DFT results

formula	symmetry	functional	result
AgBi5Nb4O18	Cm	HSE06	calculated least direct gap 3.68 eV; calculated band gap with spin-orbit coupling 3.21 eV
hexagonal lanthanum rhodium silicide La<sub>2</sub>RhSi<sub>3</sub>	P6/mmm, hexagonal	r2SCAN	volume 21.7 Å³/atom